{"compound": "amorphous gallium zinc oxide with an atomic Ga:Zn ratio of 1:1", "system": "O atom (neighbours Ga at 1.83 Å (which has 4 O), Ga at 1.84 Å (4 O), Zn at 2.08 Å (4 O); 2.72 Å from the defect) at interstitial H (charge -1; as H on metal; nearest metals Zn at 1.7 Å, Zn at 1.8 Å, Ga at 3.0 Å, Ga at 3.1 Å and Ga at 3.1 Å)", "method": "HSE06 ΔSCF on r²SCAN geometries", "remark": "not checked against measurements; a learned potential made the glass; usually not the lowest form at this charge; without the cell's charged background, about 0.2 eV higher per unit of positive charge", "O 1s binding energy relative to the average for oxygen in the defect-free film [eV]": -0.62}
{"compound": "a-InGaZnO (In:Ga:Zn = 5:1:3)", "system": "O atom (neighbours In at 2.05 Å (which has 5 O), Zn at 2.05 Å (4 O), Zn at 2.06 Å (4 O), In at 2.16 Å (5 O); 2.5 Å from the defect) at an O vacancy (charge +2; the missing O was bonded to 2 In and 2 Zn; nearest metals In at 2.3 Å, In at 2.5 Å, Zn at 2.5 Å, Zn at 2.7 Å and Zn at 2.8 Å)", "method": "r²SCAN ΔSCF", "remark": "not checked against measurements; a learned potential made the glass; includes a lasting rearrangement of the glass; without the cell's charged background, about 0.2 eV higher per unit of positive charge", "O 1s binding energy relative to the average for oxygen in the defect-free film [eV]": 0.86}
{"compound": "amorphous indium gallium oxide with an atomic In:Ga ratio of 2:1", "system": "O atom (neighbours Ga at 1.91 Å (which has 6 O), In at 2.06 Å (5 O), In at 2.12 Å (6 O)), quenched sample no. 5, free of defects", "method": "LAK ΔSCF on r²SCAN geometries", "remark": "not checked against measurements; a learned potential made the glass", "O 1s binding energy relative to the average for oxygen in the defect-free film [eV]": -0.49}
{"compound": "surface-hydroxylated m-ZrO₂(-111) (4.5 OH_br/nm²)", "system": "O atom (bonded to C, and to Zr of the surface) of intact adsorbed acetone, at a coverage of 0.75/nm²", "method": "PBEsol ΔSCF on r²SCAN+rVV10 geometries", "remark": "not checked against measurements; a bond of the surface opens", "core-level O 1s binding-energy shift (relative to O bonded to C in gaseous acetone) [eV]": -2.50}
{"compound": "bare m-HfO₂(001) surface", "system": "O atom (bonded to H and C, and to Hf of the surface; donating an H bond to O) of intact adsorbed HCOOH, at a coverage of 0.95/nm²", "method": "PBEsol ΔSCF on r²SCAN+rVV10 geometries", "remark": "not checked against measurements; the surface is metastable, as it has a lower form; at best metastable, as a reacted form is lower; a bond of the surface opens", "BE(O 1s) − BE(O 1s of O bonded to H and C in gaseous HCOOH) [eV]": -1.88}
{"compound": "SiO₂ (amorphous, dried, strained and exposed Si, free OH: 1.4/nm²)", "system": "O atom (in CH3O3S; bonded to S; one of 2 alike) of reacted MeSO3H (split into CH3O3S (on Si) and H (on O)), at a coverage of 0.69/nm²", "method": "HSE06 ΔSCF on r²SCAN+rVV10 geometries", "remark": "not checked against measurements; one small patch, and a learned potential made the glass; the surface is metastable, as it has a lower form; other products may be lower", "O 1s binding energy shift relative to O bonded to S in gas-phase methanesulfonic acid [eV]": -0.13}
{"compound": "hafnium silicate (HfSiO₄)", "space_group": "I4₁/amd", "system": "v_Si–F_O pair, charge -3, atom: O with 2 Hf at 1.92 to 1.97 Å, 1.8 Å from the defect", "method": "PBEsol ΔSCF on r²SCAN geometries", "remark": "such values missed their lab check", "O 1s core-level shift (CLS) referenced to the ideal bulk crystal [eV]": -3.02}
{"compound": "amorphous indium zinc oxide with an atomic In:Zn ratio of 5:1", "system": "O atom (neighbours Zn at 1.86 Å (which has 4 O), In at 2.03 Å (5 O), In at 2.12 Å (5 O); 2.11 Å from the defect) at an O vacancy (charge +2; the missing O was bonded to 3 In; nearest metals In at 2.1 Å, In at 2.1 Å, In at 2.7 Å, Zn at 3.0 Å and In at 3.8 Å)", "method": "HSE06 ΔSCF on r²SCAN geometries", "remark": "not checked against measurements; a learned potential made the glass; without the cell's charged background, about 0.2 eV higher per unit of positive charge", "O 1s binding energy relative to the average for oxygen in the defect-free film [eV]": 0.64}
{"compound": "a-InGaZnO (In:Ga:Zn = 4:1:1)", "system": "O atom (neighbours Ga at 1.83 Å (which has 4 O), In at 2.08 Å (6 O), In at 2.12 Å (5 O); 2.74 Å from the defect) at interstitial H (charge -1; as H on metal; nearest metals Zn at 1.6 Å, In at 2.4 Å, Ga at 2.9 Å, In at 3.0 Å and In at 3.0 Å)", "method": "r²SCAN ΔSCF", "remark": "not checked against measurements; a learned potential made the glass; usually not the lowest form at this charge; without the cell's charged background, about 0.2 eV higher per unit of positive charge", "O 1s binding energy relative to the average for oxygen in the defect-free film [eV]": -0.14}
{"compound": "a-InGaZnO (In:Ga:Zn = 1:1:2)", "system": "O atom (neighbours Ga at 1.80 Å (which has 4 O), Ga at 1.87 Å (4 O), In at 2.13 Å (6 O); 2.96 Å from the defect) at an O vacancy holding one H (charge +1; as H on metal; the missing O was bonded to 1 Ga and 3 Zn; nearest metals Zn at 1.8 Å, Zn at 1.8 Å, Zn at 2.2 Å, Ga at 2.7 Å and Zn at 3.3 Å)", "method": "LAK ΔSCF on r²SCAN geometries", "remark": "not checked against measurements; a learned potential made the glass; without the cell's charged background, about 0.2 eV higher per unit of positive charge", "O 1s binding energy relative to the average for oxygen in the defect-free film [eV]": 0.93}
{"compound": "nitrided SiO2 on the polar faces of 4H-SiC", "system": "O atom (bonded to 1 C at 1.43 Å and 1 Si at 1.62 Å with an angle of 135°; 2.6 Å from the defect's centre; 0.6 Å into the amorphous SiO2 from the interface at the C face (000-1) of 4H-SiC) at interstitial H (charge +1; at the interface at the C face (000-1) of 4H-SiC) in a stack", "method": "PBEsol ΔSCF on HSE06 geometries", "remark": "atoms' shifts narrowly missed their lab check; one small model of the interface", "defect-induced shift in the O 1s binding energy of the same atom [eV]": 0.52, "ΔEB^initial(O 1s) vs. the same atom without the defect [eV]": 0.58, "core-hole screening contribution to the O 1s shift with respect to the same atom in the absence of the defect [eV]": -0.06}
{"compound": "clean (0001) surface of cobalt", "system": "O atom (bonded to H and C, and to Co of the surface) of intact adsorbed CF3COOH, at a coverage of 1.19/nm²", "method": "PBEsol ΔSCF on r²SCAN+rVV10 geometries", "remark": "not checked against measurements", "O 1s BE shift (adsorbate-free surface WF added, ref. O bound to H and C in CF₃COOH gas) [eV]": -3.10}
{"compound": "amorphous indium gallium oxide with an atomic In:Ga ratio of 1:2", "system": "O atom (neighbours Ga at 1.82 Å (which has 4 O), Ga at 1.84 Å (4 O); 3.78 Å from the defect) at an O vacancy (charge 0; the missing O was bonded to 2 In and 1 Ga; nearest metals In at 1.6 Å, Ga at 1.8 Å, In at 2.7 Å, Ga at 3.0 Å and Ga at 3.3 Å)", "method": "HSE06 ΔSCF on r²SCAN geometries", "remark": "not checked against measurements; a learned potential made the glass", "O 1s binding energy relative to the average for oxygen in the defect-free film [eV]": -0.23}
{"compound": "amorphous Ta₂O₅ bearing 4.7 OH groups per square nanometer", "system": "O atom (in C2H3O2; bonded to C; accepting an H bond from O) of reacted acetic acid (split into C2H3O2 (on Ta) and H (on O)), at a coverage of 0.79/nm²", "method": "PBEsol ΔSCF on r²SCAN+rVV10 geometries", "remark": "not checked against measurements; one small patch, and a learned potential made the glass; the surface is metastable, as it has a lower form; other products may be lower", "O 1s binding energy shift relative to O bonded to C in gas-phase AcOH [eV]": -1.94}
{"compound": "amorphous indium zinc oxide with an atomic In:Zn ratio of 1:3", "system": "O atom (neighbours Zn at 1.90 Å (which has 4 O), Zn at 1.91 Å (4 O), Zn at 1.96 Å (4 O), In at 2.17 Å (6 O)), quenched sample no. 5, free of defects", "method": "r²SCAN ΔSCF", "remark": "not checked against measurements; a learned potential made the glass", "O 1s binding energy relative to the average for oxygen in the defect-free film [eV]": 0.51}
{"compound": "amorphous In-Ga-Zn oxide (In:Ga:Zn = 2:1:1)", "system": "O atom (neighbours Ga at 1.87 Å (which has 5 O), In at 2.08 Å (4 O), In at 2.21 Å (5 O); 1.61 Å from the defect) at an O vacancy (charge +2; the missing O was bonded to 2 In, 1 Ga and 1 Zn; nearest metals In at 2.1 Å, Ga at 2.4 Å, In at 2.7 Å, Zn at 2.7 Å and In at 3.5 Å)", "method": "HSE06 ΔSCF on r²SCAN geometries", "remark": "not checked against measurements; a learned potential made the glass; without the cell's charged background, about 0.2 eV higher per unit of positive charge", "O 1s binding energy relative to the average for oxygen in the defect-free film [eV]": 0.65}
{"compound": "amorphous SiO2 on amorphous InGaZnO4 (model 2)", "system": "O atom (bonded to 1 Si at 1.58 Å and 1 In at 2.05 Å with an angle of 130°; 2.7 Å from the defect's centre; 1.7 Å into the amorphous SiO2 from the interface) at an O vacancy with added 2 F (charge 0; at the interface) in a stack", "method": "PBEsol ΔSCF on HSE06 geometries", "remark": "atoms' shifts narrowly missed their lab check; one small model of the interface; includes this model's interface dipole", "O 1s BE shift (reference: mean peak position inside the amorphous InGaZnO₄, defect absent) [eV]": -0.53, "initial-state contribution to the O 1s core-level shift relative to the mean line position inside defect-free amorphous InGaZnO₄ [eV]": -1.54, "total minus initial-state O 1s BE shift, both measured from the mean line inside the amorphous InGaZnO₄ with the defect absent [eV]": 1.01}
{"compound": "H-capped Si(110) with H bonded 1:1 to the top-layer Si atoms", "system": "O atom (in HO4Ru; bonded to Ru, and to 2 Si of the surface) of reacted RuO4 (split into HO3Ru (with H from the slab, on Si) and O (on Si)), at a coverage of 0.80/nm²", "method": "r²SCAN ΔSCF on r²SCAN+rVV10 geometries", "remark": "not checked against measurements; other products may be lower", "O 1s binding energy shift relative to O bonded to Ru in gas-phase RuO₄ [eV]": -3.44, "initial-state contribution to the O 1s core-level shift relative to O bonded to Ru in gas-phase RuO₄ [eV]": -2.31, "electronic relaxation part of the oxygen 1s XPS shift, referenced to O attached to Ru in RuO₄ vapour [eV]": -1.13}
{"compound": "amorphous indium gallium oxide with an atomic In:Ga ratio of 1:1", "system": "hydroxyl's O at interstitial H (charge +1)", "method": "HSE06 ΔSCF on r²SCAN geometries", "remark": "a learned potential made the glass; without the cell's charged background, about 0.2 eV higher per unit of positive charge; some sites include a lasting rearrangement of the glass", "O 1s XPS binding-energy shift from the element's mean in the defect-free film (32-site average) [eV]": 1.37, "O 1s binding energy minus its mean over O atoms in the defect-free film, lowest of 32 sites [eV]": 0.50, "ΔBE(O 1s) relative to the O mean in the defect-free film (max of 32 sites) [eV]": 2.13, "avg. ΔBE(O 1s) (5 sites bonded to 2 In, vs. mean O BE of the defect-free film) [eV]": 1.10, "chemical shift of the O 1s binding energy with respect to its average in the defect-free film, averaged over the 9 O atoms bound to 2 In and 1 Ga [eV]": 1.43, "avg. ΔBE(O 1s) (5 sites bonded to 3 In, vs. mean O BE of the defect-free film) [eV]": 1.48}
{"compound": "TiN(111)/Hf₀.₅Zr₀.₅O₂/TiN(111) heterostructure with an orthorhombic Hf₀.₅Zr₀.₅O₂ layer", "system": "O atom (bonded to 2 Zr at 1.99 to 2.15 Å and 1 Ti at 2.09 Å; 3.0 Å from the defect's centre; 1.9 Å into the orthorhombic Hf0.5Zr0.5O2 from the electrode's outer plane that the polarization points towards) at interstitial H (1.8 Å into the orthorhombic Hf0.5Zr0.5O2 from the electrode's outer plane that the polarization points towards) in a stack", "method": "PBEsol ΔSCF on r²SCAN geometries", "remark": "atoms' shifts narrowly missed their lab check; one small model of the interface; the stack's own moments are left out; the shift's zero is unsure by a few tenths of an eV", "O 1s core-level binding-energy shift relative to the mean line 3 to 5.5 Å from the metal in the defect-free orthorhombic Hf₀.₅Zr₀.₅O₂ [eV]": -0.87, "initial-state part of the O 1s shift (relative to the mean line 3 to 5.5 Å from the metal in the orthorhombic Hf0.5Zr0.5O2 without the defect) [eV]": -0.29, "final-state (screening) part of the O 1s shift (relative to the mean line 3 to 5.5 Å from the metal in the orthorhombic Hf0.5Zr0.5O2 without the defect) [eV]": -0.58}
{"compound": "amorphous indium zinc oxide with an atomic In:Zn ratio of 1:1", "system": "O atom (of a hydroxyl; neighbours Zn at 2.01 Å (which has 3 O), In at 2.17 Å (5 O); H at 1.001 Å; 1.0 Å from the defect) at an O vacancy holding two H (charge +2; as one H on metal and a hydroxyl; the missing O was bonded to 3 In and 1 Zn; nearest metals Zn at 1.8 Å, In at 2.2 Å, In at 2.3 Å, In at 2.8 Å and In at 3.0 Å)", "method": "HSE06 ΔSCF on r²SCAN geometries", "remark": "a learned potential made the glass; without the cell's charged background, about 0.2 eV higher per unit of positive charge", "O 1s binding energy relative to the average for oxygen in the defect-free film [eV]": 1.42}
{"compound": "m-HfO₂(001) between two TaC(001) contacts", "system": "O atom (bonded to 2 Hf at 1.96 to 1.98 Å with an angle of 107°; 2.3 Å from the defect's centre; 3.4 Å into the monoclinic HfO2(001) from the electrode's outer plane) at an O vacancy (2.1 Å into the monoclinic HfO2(001) from the electrode's outer plane) in a stack", "method": "PBEsol ΔSCF on r²SCAN geometries", "remark": "atoms' shifts narrowly missed their lab check; one small model of the interface; the stack has a lower, rebuilt form; atoms move off their sites; the shift's zero is unsure by a few tenths of an eV", "BE(O 1s) − mean BE(O 1s in defect-free monoclinic HfO₂(001), 3–5.5 Å from the metal) [eV]": -0.73, "frozen-orbital (initial-state) contribution to the O 1s BE shift relative to the mean line of defect-free monoclinic HfO₂(001) at 3–5.5 Å from the metal [eV]": -0.61, "O 1s core-level shift due to final-state effects, taking as reference the mean line 3 to 5.5 Å from the metal in the defect-free monoclinic HfO₂(001) film [eV]": -0.12}
{"compound": "amorphous HfO2 on monolayer WS2", "system": "O atom (bonded to 1 H at 0.96 Å and 3 Hf at 2.22 to 2.33 Å; bonded to the added H; 6.0 Å into the amorphous HfO2 from the interface) at interstitial H (charge +1; 5.8 Å into the amorphous HfO2 from the interface) in a stack", "method": "r²SCAN ΔSCF on HSE06+D3(BJ) geometries", "remark": "atoms' shifts narrowly missed their lab check; one small model of the interface", "O 1s BE shift (reference: mean peak position inside the amorphous HfO₂, defect absent) [eV]": 1.92}
{"compound": "SiO2 on Si(111)", "system": "O atom (bonded to 2 Si at 1.62 to 1.63 Å with an angle of 168°; 2.2 Å from the defect's centre; 3.1 Å into the amorphous SiO2 from the interface) at an O vacancy (charge 0; 1.0 Å into the amorphous SiO2 from the interface) in a stack", "method": "r²SCAN ΔSCF on HSE06 geometries", "remark": "atoms' shifts narrowly missed their lab check; one small model of the interface", "defect-induced shift in the O 1s binding energy of the same atom [eV]": -0.23}